DFT (r2SCAN) run on Sn3GaSr2 [Pmm2] finished: formation energy = -0.51 eV per atom
DFT (r2SCAN) run on Pt4Sr2GeSb3 [P-4m2] finished: formation energy = -0.84 eV per atom